Formula, Space group, Case, Method, Remark, Substitution energy E_sub [eV]
Al3Ga4InP8, P-42m, "S-for-P substitution (next to 1 Al, 2 Ga and 1 In), substitution level 1/16", PET-OMat-S (machine-learned potential), -, -0.25
Sn3Pb3S4Se2, P-1, "Ga-for-Sn substitution (next to 3 S and 3 Se), substitution level 1/9", DFT (LDA), doubtful: it includes the strain energy of another functional's geometry, 1.18
Hf4CuP, P4/mcc, "Zn substituting for Cu, 1 in 4", DFT (r2SCAN), -, -0.17
γ-indium monoselenide, -, "Ga-for-Se substitution (site 2 of 2), substitution level 1/14", rVV10, -, 2.45
Sn5Ge5Si2, Pm, "Sb-for-Ge substitution (next to 2 Ge and 2 Sn), substitution level 1/10", hybrid DFT (HSE06), doubtful: it includes the strain energy of another functional's geometry, 0.50
TiTaGe, P31m, "Nb substituting for Ti, 1 in 9", r2SCAN+SOC, -, 0.83
Ba2CuO3, Immm, "Ti substituting for Ba, 1 in 10", hybrid DFT (HSE06), "doubtful: the cells may be in different spin or electronic states, so their differences needn't come from the stated change", -3.19
Ta5B2P, Fmmm, "Co-for-Ta substitution (4-fold site), substitution level 1/20", r2SCAN+rVV10, -, 0.71
BiLa2Te, R-3m, "Se-for-Te substitution, substitution level 1/7", DFT-PBEsol, -, -0.60
alpha-copper indium diselenide, -, "Ir-for-In substitution, substitution level 1/8", DFT (LDA), doubtful: it includes the strain energy of another functional's geometry, 3.26
α-vanadium pentoxide, -, "Fe-for-vanadium substitution, substitution level 1/8", DFT-PBEsol, doubtful: the cell isn't fully relaxed, 5.28
SnGeSi4N8, Pm, "Ga-for-Si substitution (site 3 of 4), substitution level 1/8", WC, doubtful: it includes the strain energy of another functional's geometry, 3.95
CuNiCoTi, Pmmm, "Pt-for-Ni substitution, substitution level 1/8", hybrid DFT (HSE06), -, -0.96
2H-MoS2, P63/mmc, "Li substituting for Mo, 1 in 8", DFT (r2SCAN), doubtful: it includes the strain energy of another functional's geometry, 4.56
Ta5Si3 (pentatantalum trisilicide), Fmmm, "Pt-for-Si substitution (10-fold site), substitution level 1/12", DFT (LDA), doubtful: it includes the strain energy of another functional's geometry, 0.26
Ti3CN2, P2_1/m, "Ge-for-C substitution, substitution level 1/4", hybrid DFT (HSE06), -, 5.18
HgCu2GeS3Se, Cm, "As-for-Se substitution, substitution level 1/4", DFT (r2SCAN), -, 0.92
Cs2As3, Fmmm, "Sn-for-As substitution (site 2 of 2), substitution level 1/18", DFT-PBEsol, -, 0.59
B20 PtAl, P213, "Pd substituting for Al, 1 in 16", rev-vdW-DF2, doubtful: it includes the strain energy of another functional's geometry, 2.20
NaCsC2, Pbcm, "N-for-C substitution (5-fold site), substitution level 1/16", PET-OMat-S+D3(BJ) (machine-learned potential), -, -1.97
AlAuNb, P-6m2, "Ge-for-Al substitution, substitution level 1/12", DFT-PBEsol, -, 0.27
As2Te3 (arsenic telluride), P-1, "Bi-for-As substitution, substitution level 1/18", rVV10, -, -0.38
Cu2SrO3, Cmmm, "Ca-for-Cu substitution, substitution level 1/12", DFT (LDA), doubtful: it includes the strain energy of another functional's geometry, -4.43
SnCu4Sb, F-43m, "As-for-Sn substitution, substitution level 1/4", PET-OMat-S (machine-learned potential), -, 0.30